Simulation summary

LAK on r2SCAN geometries predicts that an O vacancy (charge +1) in amorphous InGaZnO_x (In/Ga/Zn molar ratio 2/3/1) (remark: not checked against measurements; a learned potential made the glass; such forms are almost never the stable ones; some sites may ionize in a larger cell; some sites aren't minima in HSE06) has a standard deviation of the whole ESR pattern from In, Ga and H hyperfine splittings (mean over 28 sites) of 220.3 mT, a standard deviation of the whole ESR pattern from In, Ga and H hyperfine splittings (lowest of 28 sites) of 9.0 mT, a standard deviation of the whole ESR pattern from In, Ga and H hyperfine splittings (highest of 28 sites) of 709.8 mT and a scatter (1σ) of the standard deviation of the whole ESR pattern from In, Ga and H hyperfine splittings (over 28 sites) of 204.6 mT.
HSE06 ΔSCF on r2SCAN geometries predicts that a Ga–La defect pair (Ga_Al–La_Al) in α-aluminum oxide (charge -2, atom: Ga with 6 O at 2.06 to 2.51 Å, part of the defect) (remark: such values missed their lab check, which had only other elements) has a core-level Ga 2p binding-energy shift (relative to Ga on Al's site at charge 0) of -2.99 eV.
r2SCAN+rVV10 with HSE06 band edges predicts that Bi incorporated on the Al sublattice in ordered In0.75Al0.25As [P-43m, No. 215] (an ordered alloy) (remark: such peaks were too low in GaN) has an emission peak if radiative (hole capture at charge 0) of 0.54 eV.
PBEsol on rescaled r2SCAN geometries gives a free-standing 1.9 nm thick (10-10) film of Pt2Al3 [P-3m1] (16 atomic layers, both faces Al-terminated, 300 K, current along [0001]) (remark: not checked against measurements) a ballistic conductance per width of 6.23 G₀/nm, a ballistic conductance per cross-sectional area of 0.255 ×10¹⁵ S/m², a ratio to the bulk's ballistic conductance per area of 0.773 and a ratio to the bulk's conductivity (at the same constant relaxation time) of 0.629.
r²SCAN predicts that Pd incorporated on the Zr sublattice in monoclinic zirconium dioxide (net spin 0 μB at charge 0 and 1 μB at charge -1) (remark: the host also self-traps holes; such energies were too low in their lab check) has a vertical emission energy if radiative (hole capture at charge -1) of 0.75 eV and a vertical photoionization energy (hole release from charge 0) of 2.85 eV.
r²SCAN gives an O atom (bonded to 3 Ga; 2.93 Å from the defect) at an O vacancy (charge +2; the missing O was bonded to 3 Ga; nearest metals Ga at 2.2 Å, Ga at 2.3 Å, Ga at 2.3 Å, Ga at 3.4 Å and In at 3.4 Å) in amorphous In-Ga-O with In:Ga = 1:5 (remark: not checked against measurements; a learned potential made the glass; without the cell's charged background, about 0.2 eV higher per unit of positive charge; with the core hole its sign may differ) an initial-state O 1s binding-energy shift (relative to its element's mean in the defect-free film) of 0.23 eV and an initial-state O 1s binding-energy shift (relative to the same atom without the defect) of 0.37 eV.
rev-vdW-DF2 gives atomic phosphorus incorporated interstitially just below the Al-terminated (110) facet of Al3Ti (1.4 P atoms/nm², most stable site up to 2.15 Å deep) (remark: this method missed its lab check on pure metals; a host atom moved far off its site; metastable, as a structure with a displaced host atom lies over 1 eV lower) an absorption energy (P taken from gaseous PH3 minus 3/2 H2, negative if exothermic) of 0.65 eV and an energy relative to P on the surface of 1.70 eV.
r2SCAN+rVV10 gives the etch step *Ga + *OH + HI(g) → *Ga-I + H2O(g) (HI turning OH into H2O) on hydroxylated β-Ga2O3(010) with 5.8 μ1-OH and 5.8 μ-OH per nm² (1.37 nm² cell) (remark: not checked against measurements; a barrierless path may exist; a higher saddle may lie on the way; the saddle covers only a later part of the step; the saddle covers only part of the step) a reverse barrier (from the adsorbed products) of 0.42 eV.
r2SCAN ΔSCF predicts that a hydroxyl's O at interstitial H (charge -1; with two electrons trapped on metals) in amorphous InGaZnO_x (In/Ga/Zn molar ratio 1/4/1) (remark: a learned potential made the glass; without the cell's charged background, about 0.2 eV higher per unit of positive charge; some sites may ionize in a larger cell; some sites aren't minima in HSE06; most sites include a lasting rearrangement of the glass; most sites are probably less stable than at charge +1) has a core-level O 1s binding-energy shift (relative to its element's mean in the defect-free film, mean over the 4 sites where it's bonded to 1 In, 1 Ga and 1 Zn) of 0.97 eV.
r2SCAN+rVV10 predicts that a Si atom (bonded to 3 H and Si; 2.2 Å above the adsorbate-free surface's top heavy atom) of intact adsorbed Si2H6 on monoclinic HfO2 (-111) surface after fluorination (18.3 × 10¹⁴ F atoms/cm²) (coverage 0.76 per nm²) (remark: the surface is metastable, as it has a lower form) has a bond length Si-H of 1.48 Å and a bond length Si-Si of 2.34 Å.
harmonic transition-state theory on RPBE//rev-vdW-DF2 predicts that the decomposition of adsorbed Ir(Me-amd)(CO)2 into Ir(CH3NC(CH3)NCH2)(CO)2* plus H* on iridium ((111) facet) preloaded with 11.2 Al per square nanometre (1.61 nm² cell, Me-amd: N,N'-dimethylacetamidinate) (remark: the surface itself rearranges; an adsorbed state may be short-lived; the barrier may be far too high, as the path may not begin at the reactant's lowest pose; the search may have missed a lower arrangement of the layer; only an estimate, as no saddle converged; may be too fast, as any rise to the separated fragments isn't counted) has a log10 of the forward rate constant in s⁻¹ (200 °C) of -0.7, a log10 of the forward rate constant in s⁻¹ (300 °C) of 1.8 and a log10 of the forward rate constant in s⁻¹ (400 °C) of 3.5.
r2SCAN+rVV10//rev-vdW-DF2 gives the dissociation of adsorbed SiH2I2 into adsorbed SiH2I and I on the Cl-covered, Si-terminated CoSi2(111) surface (9.0 Cl nm⁻²) (1.12 nm² cell) (remark: not checked against measurements; the surface itself rearranges; the layer rearranges into a higher form than its reference, and a lower one may exist; may include a further rebuilding of the surface) a reaction energy (each species adsorbed separately) of 2.00 eV.
GGA-PBEsol predicts that Sb transport along the (11-21)/[1-100] symmetric tilt grain boundary in hexagonal close-packed Ru (remark: the same calculation in r2SCAN missed its lab check) has an energy of the substitutional Sb above the most stable state of Sb there of 0.00 eV and an energy of the pair of substitutional Sb and a vacancy on Ru sites above the most stable state of Sb there of 1.39 eV.
binary-encounter-Bethe (BEB) theory on Hartree-Fock orbitals with an ωB97M-V threshold predicts that gaseous CH3Br (name: bromomethane) (remark: this method missed its lab check) has a peak total electron-impact ionization cross section of 7.28 Å².
r2SCAN+rVV10 gives a freestanding ZrO2 membrane with (001) faces and 6 cation layers, derived from the polar oIII polymorph (Pca2_1) (polar axis c, 1×2 cell, with 2 × (OH⁻ added on the positive face and H⁺ added on the negative face), doped with 1 Nb for Zr and 1 N for O per 53 Å² cell, dopants in the middle layers) (remark: not checked against measurements) a solution energy (taking up monoclinic NbON and giving off monoclinic ZrO2) of 0.519 eV per Nb.
r2SCAN-D4/SMD//B3LYP-D4 predicts that the wet-etch scission of the Si-Si bond of the Si-rich SiN_x model cluster SiH2(NH2)-SiH3 by HF (3 further explicit waters, etchant at 1 mol/L, associative path) (remark: this method missed its lab check; probably overstates the barrier, as another protonated group would leave first) has a Gibbs energy barrier at 25 °C (largest rise from the reactants or any minimum reached first) of 81.3 kJ/mol and a log10 of the Eyring rate per bond in s⁻¹ (25 °C, 1 mol/L of etchant) of -1.5.
HSE predicts that Co incorporated on the Al sublattice in rhombohedral LAO (in its lowest form at each charge) (remark: rough, as the host's stress is far from linear; a doubtful electronic state; not checked against measurements) has a relaxation volume (charge +1, Fermi level at the valence band top) of -0.6 Å³ and a relaxation volume (charge +1, Fermi level at the conduction band bottom) of -2.1 Å³.
r²SCAN gives a Ga atom (bonded to 4 O; 2.69 Å from the defect) at an O vacancy (charge 0; the missing O was bonded to 3 Ga; nearest metals Ga at 1.4 Å, Ga at 1.9 Å, Ga at 2.7 Å, Zn at 3.2 Å and Ga at 3.5 Å) in amorphous Ga-Zn-O with Ga:Zn = 2:1 (remark: not checked against measurements; a learned potential made the glass; with the core hole its sign may differ) an initial-state Ga 1s binding-energy shift (relative to its element's mean in the defect-free film) of 0.53 eV and an initial-state Ga 1s binding-energy shift (relative to the same atom without the defect) of 0.23 eV.
ωB97M-V/SMD//B3LYP-D4 with no outer waters gives the aqueous species Ag(C3H4N2)2⁺ (linear, singlet, ligand bound by 2 ring N, protonated at ring N ×2; ligand, in any protonation state: pyrazole) a Wiberg bond order from Ag to the ligand's ring N of 0.29.
PBEsol ΔSCF on r2SCAN+rVV10 geometries gives a surface Ti atom (bonded to 9 Ti, and to Cl and Si of the adsorbate; 0.1 Å above the adsorbate-free surface's top heavy atom) beside reacted SiMe3Cl (split into C3H7Si (on Ti), 2 × H (on Ti) and Cl (on Ti)) on bare Ti(0001) (coverage 0.84 per nm²) (remark: its lab check passed, but had no case like this; other products may be lower) a core-level Ti 2p3/2 binding energy (from the Fermi level, calibrated to one measured line) of 453.83 eV and a core-level Ti 2p3/2 binding-energy shift (relative to the substrate's own line) of 0.10 eV.
HSE06 on r2SCAN geometries predicts that an H atom (neighbours Zn at 1.65 Å (which has 3 O), Zn at 1.73 Å (4 O); nearest O at 2.20 and 2.61 Å) at interstitial H (charge -1; as H on metal; nearest metals Zn at 1.6 Å, Zn at 1.7 Å, Ga at 2.5 Å, Zn at 2.5 Å and Ga at 3.0 Å) in amorphous InGaZnO_x (In/Ga/Zn molar ratio 2/1/3) (remark: such values missed their lab check, which had only other elements; a learned potential made the glass; usually not the lowest form at this charge) has a quadrupole coupling C_Q of ²H of 0.043 MHz and a field-gradient asymmetry η of 0.83.
r²SCAN predicts that Mn on Cd's site in zinc-blende CdS [F-43m] has a distance from the Mn atom to its nearest neighbour, S (charge 0) of 2.44 Å and a displacement of the Mn atom from the lattice site (charge 0) of 0.02 Å.
r2SCAN ΔSCF on r2SCAN+rVV10 geometries predicts that a C atom (in C2H6Al; bonded to 3 H and Al; one of 2 alike) of the adsorbed product of the step AlMe3 → AlMe2* + Me* on bare Ge(100), with buckled dimers (p(2×2)) (coverage 0.78 per nm²) (remark: its lab check passed, but had no case like this; the product may have lower forms) has a core-level C 1s binding energy (from the vacuum level of the adsorbate-free surface, calibrated to one measured line) of 287.75 eV.
HSE predicts that a Si dangling bond (backed by two Si and one O) near the interface of Al2O3/SiO2 on Si(001) (0.5 Å into the Si from interface 1, the upper (001) face of Si against SiO2, total charge 0, reaction: Si• + H2 → Si-H + H) (remark: one path at one site in one model; the released atom ends up bonded, not free; this method missed its lab check) has an energy of the initial state relative to the neutral dangling bond alone and H2 in the gas of 0.25 eV, an energy of the transition state relative to the neutral dangling bond alone and H2 in the gas of 1.11 eV and an energy of the final state relative to the neutral dangling bond alone and H2 in the gas of 0.32 eV.
HISS gives a Si vacancy near the interface of nitrided SiO2 on Si0.75Ge0.25(110) strained to Si (8.5 Å into the Si0.75Ge0.25 from interface 1, at a site bonded to 3 Ge + 1 Si) (remark: one site in one model; the same calculation in HSE06 missed its lab check) a transition level above valence band of Si0.75Ge0.25 (+1/0) of 0.15 eV, a transition level above valence band of Si0.75Ge0.25 (0/-1) of 0.71 eV and a transition level above valence band of Si0.75Ge0.25 (-1/-2) of 1.14 eV.
HSE predicts that K incorporated on the Ga sublattice in GaN (gallium(III) nitride) (charge +1, spin 3/2, about Cs symmetry, nucleus: Ga with 4 N at 1.93 to 1.95 Å, 1.95 Å from the atom with the most spin) (remark: a state with opposed spins is lower; the ground state is unsure) has a quadrupole coupling eQVzz/h of ⁶⁹Ga of 20.6 MHz, a field-gradient asymmetry η of 0.01, a net spin on the atom (in its Voronoi cell) of -0.008 electrons, a net s spin on the atom (in its PAW sphere) of -0.005 electrons, a net p spin on the atom (in its PAW sphere) of -0.013 electrons and a net d spin on the atom (in its PAW sphere) of 0.007 electrons.
transition-state theory on HSE06-D3(BJ)//r2SCAN+rVV10 gives the reaction N-WCl4* + N2H4 → N-WCl3(NHNH2)* + HCl (co-reactant's ligand exchange; following N-H* + WCl5 → N-WCl4* + HCl; the grafted W is bonded to one N of the surface; one surface proton has also moved) on β-Si3N4(0001) terminated with 6.0 NH2 and 6.0 NH groups per nm² (1.50 nm² cell) (remark: r2SCAN+rVV10 missed its lab check on barriers; a lower path may exist; the products lie above the transition state) a log10 of the rate constant of crossing the barrier in s⁻¹ (from the adsorbed state, 400 °C) of 5.5.
binary-encounter-Bethe (BEB) theory on Hartree-Fock orbitals with an ωB97M-V threshold gives gaseous Ru(acac)2 (name: bis(acetylacetonato)ruthenium) (remark: not checked against measurements) a total electron-impact ionization cross section at 8 eV of 0.0986 Å² and a total electron-impact ionization cross section at 10 eV of 0.594 Å².
HSE gives a Sn–Te defect pair (Sn_Si–Te_Si) in Si (silicon) (charge +1, spin 1/2, about C3v symmetry, nucleus: Si with 3 Si at 2.33 to 2.34 Å and 1 Te at 2.63 Å, with the most spin, mean of 3 alike) (remark: probably depends on the cell's size) a net spin on the atom (in its Voronoi cell) of 0.095 electrons, a net s spin on the atom (in its PAW sphere) of 0.002 electrons, a net p spin on the atom (in its PAW sphere) of 0.031 electrons and a net d spin on the atom (in its PAW sphere) of 0.001 electrons.
PBEsol on HSE06 geometries predicts that an O vacancy with added 2 F (charge +2; 0.3 Å into the orthorhombic Hf0.5Zr0.5O2 from the interface; nearest its centre are F at 1.3 Å, Hf at 1.3 Å and O at 1.7 Å) in a stack of o-phase Hf0.5Zr0.5O2(100) on an amorphous SiO2 layer (remark: atoms' shifts narrowly missed their lab check; one small model of the interface; the alloy is an ordered stand-in; the defect has rebonded away from its first site) has an initial-state O 1s binding-energy shift caused by the defect (one atom 3.8 Å from the defect's centre) of 0.35 eV, an initial-state O 1s binding-energy shift caused by the defect (one atom 3.9 Å from the defect's centre) of 0.46 eV, an initial-state O 1s binding-energy shift caused by the defect (one atom 4.1 Å from the defect's centre) of 0.47 eV, an initial-state Zr 3d binding-energy shift caused by the defect (one atom 4.3 Å from the defect's centre) of 0.81 eV, an initial-state O 1s binding-energy shift caused by the defect (one atom 4.4 Å from the defect's centre) of 0.56 eV and an initial-state O 1s binding-energy shift caused by the defect (one atom 5.1 Å from the defect's centre, the lower in value of 2 sorts there) of 0.35 eV.
RPBE predicts that RuSi [Pm-3m] (in shear on (110) along [001], other stresses relaxed) (remark: not checked against measurements; in r2SCAN an instability sets in before the peak) has an engineering shear strain at the peak stress of 28 %.
DFT-LDA gives Al- and Ta-codoped o-ZrO2 (Pca2₁), Al at 6.25% and Ta at 6.25% of the cation sublattice (clamped to the polar phase's (001) plane at -2% biaxial strain, in its own lowest orientation, one quasi-random Zr28Al2Ta2O64 cell) (remark: not checked against measurements) an energy relative to the polar Pca21 film of -17.5 meV per formula unit.